DFT results

Mo [Im-3m], ordered alloy with Mn on 1 of 16 Mo sites, neutral Mo15Mn cell of symmetry Pm-3m; GGA-PBEsol (remark: may be of another magnetic state); average lattice parameter a referred to the host unit cell 3.115 Å